CaTl₂Si₂ in P4mm, +0.5% biaxial strain in the (110) plane | revPBE+D3(BJ) (remark: doubtful) | near-Fermi-level density of states (DOS, window half-width ≈ 0.2 eV): 0.251 states/eV per atom
ZrMoN₂ in P-6m2 | revPBE | near-Fermi-level density of states (DOS, window half-width ≈ 0.2 eV): 0.430 states/eV per atom | average band velocity magnitude at E_F: 4.445 10⁵ m/s
BaSrTiRuO6 in P4mm, -1.5% biaxial strain in the (110) plane | PBE | near-Fermi-level density of states (DOS, window half-width ≈ 0.2 eV): 0.384 states/eV per atom | strain energy: 6.341 meV per atom | average in-plane stress (tensile positive): -5.181 GPa
FeCoB₂ in P2₁/m | r2SCAN+rVV10 | near-Fermi-level density of states (DOS, window half-width ≈ 0.2 eV): 0.469 states/eV per atom | degree of spin polarisation around E_F: -55.30 % | maximum site-projected spin moment: 1.700 Bohr magnetons
CrVO₃ in R3c, +1% biaxial strain in the (0001) plane | PBEsol | near-Fermi-level density of states (DOS, window half-width ≈ 0.2 eV): 0.461 states/eV per atom | degree of spin polarisation around E_F: -100 % | maximum site-projected spin moment: 1.979 Bohr magnetons | strain energy: 1.420 meV per atom | average in-plane stress (tensile positive): 2.370 GPa
NbWTe4 in P-6m2, +3.6% uniaxial strain along [1-100], other dimensions held | rev-vdW-DF2 | near-Fermi-level density of states (DOS, window half-width ≈ 0.2 eV): 0.562 states/eV per atom | strain energy: 10.75 meV per atom | uniaxial tensile stress (negative in compression): 3.777 GPa
SrSi₂ (strontium disilicide) in P-3m1, on the lattice of CaSi2 | PBE | near-Fermi-level density of states (DOS, window half-width ≈ 0.2 eV): 0.230 states/eV per atom | average band velocity magnitude at E_F: 6.231 10⁵ m/s | orientationally averaged unscreened plasma frequency: 3.584 eV | Drude plasma frequency for light polarized in the basal plane: 3.833 eV | ħω_p,c: 3.025 eV | directionally averaged resistivity–mean free path product: 27.93 10⁻¹⁶ Ω m²
Sn₄Ge₃ in C2/m | RPBE+SOC (remark: doubtful) | near-Fermi-level density of states (DOS, window half-width ≈ 0.2 eV): 0.476 states/eV per atom
VPtNi in Imm2, +2% uniaxial strain along [100] | PBE | near-Fermi-level density of states (DOS, window half-width ≈ 0.2 eV): 0.835 states/eV per atom | average band velocity magnitude at E_F: 3.342 10⁵ m/s | strain energy: 4.349 meV per atom | uniaxial tensile stress (negative in compression): 4.438 GPa
MgCu3O4 in P-43m | vdW-DF-cx | near-Fermi-level density of states (DOS, window half-width ≈ 0.2 eV): 0.934 states/eV per atom | degree of spin polarisation around E_F: -18.93 % | maximum site-projected spin moment: 0.425 Bohr magnetons
Cd3PAs in Cmme | PBEsol | near-Fermi-level density of states (DOS, window half-width ≈ 0.2 eV): 0.213 states/eV per atom
Ag₅PdSn₂ in Pm | PBEsol | near-Fermi-level density of states (DOS, window half-width ≈ 0.2 eV): 0.304 states/eV per atom